With DFT (r2SCAN), we obtain for AgCuSn in I4/mmm (+2% strain along [110], no Poisson relaxation) a mean distance to the nearest neighbour of 2.719 Å, a shortest distance from Ag to its first shell of neighbours of 2.701 Å and a longest distance from Ag to its first shell of neighbours of 3.019 Å.